Simulation summary

At the BLYP level, La$_{4}$Pd$_{5}$In (P4/mmm) (remark: doubtful: it includes the strain energy of another functional's geometry) shows a formation energy from the elements of -0.7 eV atom⁻¹.

At the MS-B86bl level, In2AlSe4 (I-4) shows a formation energy from the elements of -0.5 eV atom⁻¹.

According to GGA-PBEsol, Pd$_{3}$Ag$_{6}$Sn$_{2}$Bi (P3m1) has a formation energy from the elements of -0.1 eV atom⁻¹.

At the r²SCAN level, V$_{2}$Se$_{3}$ (R$\bar{3}$) (remark: doubtful: it includes the strain energy of another functional's geometry) shows a formation energy from the elements of -0.9 eV atom⁻¹.

At the r²SCAN level, NaCoC$_{4}$O$_{4}$ (I$\bar{4}$m2) shows a formation energy from the elements of -0.8 eV atom⁻¹.

At the PET-OMat-S (machine-learned potential) level, Mg$_{4}$La$_{2}$AuAg (Amm2) (Amm2 ordering, 44% unlike pairs) shows a formation energy from the elements of -0.4 eV atom⁻¹.

According to LDA, CdPbO$_{3}$ (R$\bar{3}$) (remark: doubtful: it includes the strain energy of another functional's geometry) has a formation energy from the elements of -1.3 eV atom⁻¹.

According to rVV10, Sn2H6Cl5SeTa (Cmc21) has a formation energy from the elements of -0.5 eV atom⁻¹.

According to LDA, Sc$_{2}$MnCuSn$_{4}$ (Amm2) (remark: doubtful: it includes the strain energy of another functional's geometry) has a formation energy from the elements of -0.3 eV atom⁻¹.

According to r²SCAN, Zr2Sn (P63/mmc) has a formation energy from the elements of -0.5 eV atom⁻¹.

At the rev-vdW-DF2 level, AlInS$_{3}$ (R3m) shows a formation energy from the elements of -0.9 eV atom⁻¹.

According to HSE, PbMg$_{2}$ZnSe$_{4}$ (Pm) (remark: doubtful: it includes the strain energy of another functional's geometry) has a formation energy from the elements of -1.0 eV atom⁻¹.

According to PET-OMat-S+D3(BJ) (machine-learned potential), SrAg$_{2}$GeS$_{4}$ (Pmn2$_{1}$) (remark: doubtful: it relaxed to a cell whose proportions differ from the given one's by over 8%) has a formation energy from the elements of -0.8 eV atom⁻¹.

According to MACE-MPA-0 (machine-learned potential), Mo$_{3}$Co$_{2}$Cu$_{3}$ (R32) has a formation energy from the elements of 0.3 eV atom⁻¹.

According to BEEF-vdW, Ti$_{3}$Ni$_{3}$PtP$_{4}$ (Cm) (remark: doubtful: it includes the strain energy of another functional's geometry) has a formation energy from the elements of -0.7 eV atom⁻¹.

At the GGA-PBEsol level, TaIr$_{6}$Ni$_{2}$ (C2/m) shows a formation energy from the elements of -0.2 eV atom⁻¹.

According to PET-OMAD-S (machine-learned potential), Li$_{2}$HgSiSeTe$_{3}$ (P1) has a formation energy from the elements of -0.4 eV atom⁻¹.

According to vdW-DF-cx, Ba3Sc2HfO9 (P-3m1) has a formation energy from the elements of -3.4 eV atom⁻¹.

According to r²SCAN, Lu$_{2}$MoO$_{6}$ (I$\bar{4}$2m) has a formation energy from the elements of -3.1 eV atom⁻¹.

At the HSE level, TaNbV$_{2}$Se$_{6}$ (R3) (remark: doubtful: it includes the strain energy of another functional's geometry) shows a formation energy from the elements of -0.9 eV atom⁻¹.

According to OFR2, Ti$_{3}$V$_{3}$Ir$_{2}$ (R32) (remark: doubtful: it includes the strain energy of another functional's geometry) has a formation energy from the elements of -0.6 eV atom⁻¹.

According to r2SCAN+D3(BJ), Zr$_{2}$GePTe$_{2}$ (P$\bar{4}$m2) has a formation energy from the elements of -1.0 eV atom⁻¹.

According to HSE06+D3(BJ), C$_{10}$H$_{8}$ClP$_{3}$ (P$\bar{1}$) has a formation energy from the elements of 0.1 eV atom⁻¹.

According to SevenNet-l3i5 (machine-learned potential), ordered HgSe$_{0.8}$Te$_{0.2}$ (P3m1) has a formation energy from the elements of -0.2 eV atom⁻¹.